Compound  Space group  Case  Functional  Remark  ²⁹Si A-tensor principal component of least magnitude [MHz]  Intermediate-magnitude principal value of the ²⁹Si hyperfine tensor [MHz]  ²⁹Si principal hyperfine coupling constant of largest magnitude [MHz]
4H-silicon carbide  -  nearest-neighbor V_Si–H_i pair, 4H polytype, charge 0, spin 3/2, on the hexagonal site of Si, about C3v symmetry, nucleus: Si with 4 C at 1.84 to 1.89 Å, 1.84 Å from the atom with the most spin, mean of 6 alike  HSE06  a state with opposed spins is lower; not HSE06's ground state; the isotropic part lacks core polarization  10.6  10.8  11.2
beta-silicon nitride  -  nearest-neighbor B_Si–C_Si pair, charge +1, spin 1, about Cs symmetry, nucleus: Si with 4 N at 1.70 to 1.81 Å, 1.81 Å from the atom with the most spin  HSE06  the isotropic part lacks core polarization  20.2  21.2  22.6
Si (silicon)  -  nearest-neighbor Ge_Si–C_i pair, charge +1, spin 1/2, about Cs symmetry, nucleus: Si with 4 Si at 2.29 to 2.36 Å, 3.39 Å from the atom with the most spin, mean of 2 alike  HSE06  sensitive to the k-mesh; rough, as it's sensitive to the k-mesh; the isotropic part lacks core polarization  -26.8  -27.4  -45.0
α-quartz silica  -  Cr_Si, charge -2, spin 2, about C2 symmetry, nucleus: Si with 4 O at 1.56 to 1.65 Å, 3.11 Å from the atom with the most spin, mean of 2 alike  HSE06  the isotropic part lacks core polarization  -0.13  0.17  -1.58
zincblende SiGe  F-43m  nearest-neighbor P_Si–H_i pair, an ordered alloy, charge +1, spin 1/2, about C3v symmetry, nucleus: Si with 4 Ge at 2.39 to 2.40 Å, 5.79 Å from the atom with the most spin, mean of 3 alike  HSE06  this charge is never the stable one; the isotropic part lacks core polarization  -20.5  -21.0  -27.4
sinoite (disilicon dinitride oxide)  -  nearest-neighbor B_Si–H_i pair, charge -1, spin 1/2, about C1 symmetry, nucleus: Si with 1 O at 1.64 Å and 3 N at 1.71 to 1.74 Å, 2.82 Å from the atom with the most spin  HSE06  this charge is never the stable one; the isotropic part lacks core polarization  -1.65  -1.73  -3.14